Computed values

With HSE06 on r2SCAN geometries, we obtain for an O atom (bonded to 3 In and 1 Zn at 2.01 to 2.28 Å) in a-InZnO (In:Zn = 5:1) (quenched structure 6, no defects) (remark: such values missed their lab check; a learned potential made the glass) a ¹⁷O quadrupole coupling C_Q (eQV_zz/h) of -1.97 MHz.
Calculations on a Ga atom (neighbours O at 1.84, 1.87 and 1.87 Å; H at 1.54 Å; nearest metal Ga at 3.13 Å; 1.54 Å from the defect) at an O vacancy holding two H (charge 0; as two H on metals; the missing O was bonded to 1 In and 2 Ga; nearest metals Ga at 2.0 Å, In at 2.0 Å, Ga at 2.4 Å, Ga at 3.0 Å and Ga at 3.2 Å) in amorphous In-Ga oxide (In:Ga = 1:5) with r2SCAN (remark: such values missed their lab check; a learned potential made the glass) yield a quadrupole interaction constant C_Q of the ⁷¹Ga nucleus of -24.5 MHz and an electric field gradient asymmetry parameter of 0.49.
With DD-PBE0 on HSE06 geometries, we obtain for a vacancy of P next to interstitial H in zinc-blende GaP (space group F-43m) (charge +1, spin 1/2, about Cs symmetry, nucleus: H with 1 Ga at 1.60 Å, part of the defect, 2.79 Å from the atom with the most spin) (remark: this charge is never the stable one) an isotropic ¹H HFCC a_iso of 41.4 MHz, a ¹H dipolar hyperfine coupling T (A∥ = a_iso + 2T) of 5.47 MHz and a Voronoi spin population of the atom of 0.110 electrons.
With rev-vdW-DF2, we obtain for the reaction CH3CH* → CH3C* + H* on Al-terminated D023-ZrAl3(110) (remark: this method missed its lab check) a reaction barrier measured from the adsorbed reactant of 1.13 eV.
Calculations on the reaction Al(CH3CH(CH2)CH3)3* → Al(CH3CH(CH2)CH3)2* + CH3CH(CH2)CH3* on Al/Ni-terminated NiAl(110) precovered with 1.2 iPr-amd per nm² (1.64 nm² cell, iPr-amd: N,N'-diisopropylacetamidinate) with RPBE//rev-vdW-DF2 (remark: getting through the layer probably has a higher barrier; it binds differently on the clean surface) yield a transition-state energy relative to that on the clean surface, both referenced to the gas phase of 2.07 eV.
With harmonic transition-state theory on rev-vdW-DF2, we obtain for SiClI2* → SiI2* + Cl* on the Si-terminated Mo5Si3(110) surface (remark: this method missed its lab check on barriers) a base-10 logarithm of the forward reaction rate constant in s⁻¹ at 200 °C of 6.5, a base-10 logarithm of the forward reaction rate constant in s⁻¹ at 300 °C of 7.6, a base-10 logarithm of the forward reaction rate constant in s⁻¹ at 400 °C of 8.3 and a log10 kb (s⁻¹ per site, unit coverages) at 300 °C of 1.7.
Calculations on a shorted capacitor of polar (Pca21) Hf0.5Zr0.5O2 (111) between Ru(0001) electrodes (6 cation planes thick, ordered alloy, hcp Ru strained to fit the film, abrupt single-domain model, polarization counted from cubic fluorite, with Ta in place of the metal of the electrode's first plane at its top interface, polarized away from the top interface) with PBEsol on r2SCAN+rVV10 geometries (remark: not checked against measurements; an electrode reconstructed) yield a modification-induced shift of the top electron barrier height relative to the unmodified interface of -0.51 eV.
With harmonic transition-state theory on rev-vdW-DF2, we obtain for SiH(CH3)3(ad) → Si(CH3)3(ad) + H(ad) on Cp/Mo(110) (Cp precoverage 2.3 × 10¹⁴ cm⁻²) (supercell area of 1.75 nm²) (remark: this method missed its lab check on clean surfaces' barriers; an adsorbed state may be short-lived; may be too fast, as any rise to the separated fragments isn't counted) a base-10 logarithm of the forward reaction rate constant in s⁻¹ at 200 °C of 11.0, a base-10 logarithm of the forward reaction rate constant in s⁻¹ at 300 °C of 11.2 and a base-10 logarithm of the forward reaction rate constant in s⁻¹ at 400 °C of 11.2.
With transition-state theory on r2SCAN+rVV10, we obtain for the reaction N-H* + SiH3(NsBu2) → N-SiH3* + HNsBu2 (first ligand exchange; NsBu2 = di-sec-butylamido) on (0001) face of β-Si3N4 bearing 6.0 NH2 and 6.0 NH per 100 Å² (cell area 1.50 nm²) (remark: this method missed its lab check on barriers) a lg(k/s⁻¹) for passage over the barrier from the adsorbed state at 100 °C of -5.2, a lg(k/s⁻¹) for passage over the barrier from the adsorbed state at 200 °C of -1.5, a lg(k/s⁻¹) for passage over the barrier from the adsorbed state at 300 °C of 0.9 and a lg(k/s⁻¹) for passage over the barrier from the adsorbed state at 400 °C of 2.6.
With HISS, we obtain for a Mg dopant on an Al site in θ-Al2O3 (space group No. 12) (Al site in a shell of 6 O, mean radius 1.93 Å, charge states +1 and 0 with net moments of 2 μB and 1 μB respectively) (remark: such values missed their lab check) an effective phonon energy ħΩ in charge state +1, along the +1/0 configuration coordinate of 55 meV, a structural relaxation energy of the q = 0 state from the atomic positions of the q = +1 state of 1.64 eV, a Huang–Rhys factor in charge state 0, starting from the geometry of charge state +1 of 24, an effective phonon energy ħΩ in charge state 0, along the +1/0 configuration coordinate of 63 meV and a spectral width of the emission at T = 0 K (e⁻ capture, initial q = +1) of 0.79 eV.
With rev-vdW-DF2, we obtain for the band of the rock of CH3 bonded to C (mixed with the twist of CH2 bonded to C and S; rock of CH2 bonded to C and S; one mode per cell) at the reacting site after the step OH* + EtSH → SEt* + H2O on OH-covered monoclinic HfO2(-111) (2.3 terminal OH nm⁻², 2.3 bridging OH nm⁻²) (1.3 nm² surface cell) (remark: such values missed their lab check in r2SCAN+rVV10; the product may have lower forms) a harmonic vibrational wavenumber ν̃ of 1006 cm^-1.
With r2SCAN+rVV10, we obtain for the reaction Si-O + HCl → Si-Cl + H-O of one molecule with one Si-O bond in amorphous phase of Si4O5N2 (at the TS for a typical Si–O bond with length 1.61 Å and Si–O–Si angle 167°, attacked Si having 2 O and 2 N neighbors, leaving O having 2 Si) (remark: a learned potential made the glass; the highest of 2 saddles; a higher saddle may lie on the way) a net Bader charge of the silicon atom under attack of 3.12 e, an atoms-in-molecules (AIM) net charge of the leaving oxygen of -1.58 e, a q_Bader(Cl of the molecule) of -0.75 e and an atoms-in-molecules (AIM) net charge of the transferred hydrogen of 0.64 e.
With HISS + transition-state theory with a kT/h prefactor, we obtain for an ordinary Si-Si bond in the interfacial region of SiO2 on relaxed Si0.5Ge0.5(001) (0.7 Å into the Si0.5Ge0.5 from interface 2, total charge 0, reaction: Si-Si + HF → Si-F + H-Si) (remark: one path at one site in one model; not checked against measurements) a log₁₀ of the forward reaction rate (s⁻¹) including zero-point energy at 125 °C of -7.8, a log₁₀ of the forward reaction rate (s⁻¹) including zero-point energy at 400 °C of 0.9, a log10 of the reverse-reaction rate per second with zero-point vibrational energy correction, 125 °C of -10.5 and a log10 of the reverse-reaction rate per second with zero-point vibrational energy correction, 400 °C of -0.7.
Calculations on N bound to the Al vacancy in Ni3Al (space group No. 221) (N coordinated to 5 Ni, one Ni atom shifted from its own site onto the Al sublattice) with r2SCAN (remark: run without spin, though r2SCAN would give the crystal moments) yield a ħω_min of the three N normal modes (frozen host) of 60 meV, an energy quantum of the second-highest of the three localised nitrogen vibrations with the host held fixed of 85 meV and a highest N vibrational frequency ħω in the rigid-lattice approximation of 85 meV.
With r2SCAN + Landauer transport, we obtain for the bcc W Σ5 (310)[001] symmetrical tilt grain boundary containing C (interstitial site, solute coverage 1.26 atoms/nm²) (remark: this method missed its lab check on pure metals' clean boundaries; may not be converged) an added area-specific resistance vs. the undoped boundary of -0.010 fΩ m², an AR of 1.13 fΩ m², an average probability of electron reflection of 49.5 % and a Landauer G/A of 0.4395 ×10¹⁵ S/m².
With harmonic transition-state theory on r2SCAN+rVV10//rev-vdW-DF2, we obtain for the reaction SiCl4* → SiCl3* + Cl* on Si-terminated tetragonal WSi2(112) precovered with 4.8 CH3 per nm² (1.24 nm² cell) (remark: the same calculation in rev-vdW-DF2 missed its lab check on clean surfaces' barriers; only an estimate, as no saddle converged; may be too fast, as any rise to the separated fragments isn't counted) a base-10 logarithm of the forward reaction rate constant in s⁻¹ at 200 °C of -7.0, a base-10 logarithm of the forward reaction rate constant in s⁻¹ at 300 °C of -3.5, a base-10 logarithm of the forward reaction rate constant in s⁻¹ at 400 °C of -1.0 and a decadic logarithm of the reactive sticking coefficient at 300 °C in the absence of blocking by the layer of -17.2.
With RPBE//rev-vdW-DF2, we obtain for tmm adsorbed on Al/Cu-terminated η2-CuAl(001) (axes b < c < a) (tmm: trimethylenemethane) (remark: the same calculation in rev-vdW-DF2 missed its lab check) a formation energy ΔEf with respect to gaseous CH4 and H2 of 3.53 eV.
With HSE06 + one-dimensional multiphonon theory, we obtain for a pair made of a Si monovacancy and a B dopant on a C site in 4H-SiC (on the hexagonal site of Si and the quasi-cubic site of C, magnetic moment 1 μB at charge +2 and 0 μB at charge +1, metastable configuration at charge +1) (remark: it has rearranged away from the named sites; a lower state was found; one charge is never the lowest (negative U); the same atoms are lower as another defect; other routes probably dominate; such values missed their lab check badly, and real capture can be far faster) a direct nonradiative multiphonon hole capture cross section at T = 150 K, initial charge state +1 of 1.3e-24 cm², a direct nonradiative multiphonon hole capture cross section at T = 450 K, initial charge state +1 of 4.4e-23 cm², a nonradiative hole capture coefficient at 300 K, direct multiphonon emission, for a centre initially in charge state +1 of 9.8e-17 cm³/s and an Ea of the hole-capture cross-section σp(T) around 300 K (initial charge state q = +1) of 0.08 eV.
With RPBE//rev-vdW-DF2, we obtain for the reaction NiO(iPr-dad)* → NiO* + iPr-dad* on Ni(111) (iPr-dad: 1,4-diisopropyl-1,4-diazabutadiene) (remark: this method puts whole depositions too far uphill) a reaction energy for separately adsorbed reactants and products of 0.87 eV.
Calculations on the reaction MoOCl4* → MoCl4* + O* on Si-terminated Mo3Si(110) precovered with 5.9 CH3 per nm² (1.35 nm² cell) with optB88-vdW//rev-vdW-DF2 (remark: the same calculation in rev-vdW-DF2 missed its lab check on clean surfaces' barriers; the layer rearranges into a higher form than its reference, and a lower one may exist) yield a reaction barrier measured from the adsorbed reactant of 0.70 eV, an ETS − E(gas-phase reactant) of -1.70 eV and a transition-state energy relative to that on the clean surface, both referenced to the gas phase of 1.34 eV.
Calculations on Ag migration by the interstitial mechanism in MoP (space group P-6m2) with PBEsol on r2SCAN geometries (remark: not checked against measurements) yield a migration energy in the (001) plane of 0.85 eV, a migration energy for three-dimensional diffusion of 1.76 eV and a dissolution energy of Ag at the rate-limiting saddle point (reference: bulk silver) of 8.16 eV.
Calculations on the gas-phase ligand exchange RuOF4 + SiH2Cl2 → RuH(O)F3 + SiHCl2F with ωB97X-D3(BJ) (remark: a species has a lower, rearranged form) yield a Ru–H internuclear separation for the new bond in the first-listed product of 1.56 Å, a Mayer bond index for the Ru-H bond formed in the first product of 0.89 and a Hirshfeld charge of Ru in the first product of 0.88 e.
With r2SCAN, we obtain for interstitial H paired with Mn substituting for Co in Co (space group No. 225) (108-site supercell, pair separation 3.05 Å, 3 common host neighbors, H coordinated by 6 Co) a change in relaxation volume upon pair formation of -0.1 Å3, a largest displacement among the host lattice atoms of 0.06 Å, a q_Bader(Mn) of 0.50 e, a closest Mn-Co contact of 2.52 Å, an off-center displacement of Mn of 0.01 Å and a q_Bader(H) of -0.33 e.
With PBEsol with a finer k-mesh on r2SCAN+rVV10 geometries, we obtain for a short-circuited RuAl(110)/Hf0.5Zr0.5O2(001)/RuAl(110) capacitor with a ferroelectric Pca2_1 film (8 cation planes thick, ordered alloy, CsCl-type RuAl strained to fit the film, abrupt single-domain model, polarization counted from cubic fluorite, with 1 O removed for each outermost cation at its top interface, polarized away from the top interface) (remark: not checked against measurements; includes any change in the interface's reconstruction) an energy of the oxygen-poor interface relative to the stoichiometric one (uncorrected, chemical potential set by O2 at 0 K) of 3.62 eV per O removed.